First-principles data

r2SCAN gives tetragonal MnGa2S4 (space group No. 111) an average on-site IFC (Mn) of 117 N/m, an average on-site IFC (Ga) of 178 N/m and an average on-site IFC (S) of 146 N/m.